amorphous In-Ga oxide (In:Ga = 1:1), O atom (bonded to 4 In; 2.75 Å from the defect) at interstitial H (charge -1; as a hydroxyl; nearest metals Ga at 2.5 Å, In at 2.6 Å, In at 2.8 Å, In at 2.9 Å and In at 3.0 Å) | r²SCAN (remark: not checked against measurements; a learned potential made the glass; metals trap two of the electrons, and in HSE06 such forms are almost never as stable as charge +1; includes a lasting rearrangement of the glass; without the cell's charged background, about 0.2 eV higher per unit of positive charge; with the core hole its sign may differ) | ΔEB(O 1s, initial state) with respect to the pristine-film O average: -0.09 eV | initial-state O 1s core-level shift (CLS) from the same atom's binding energy in the pristine structure: -0.11 eV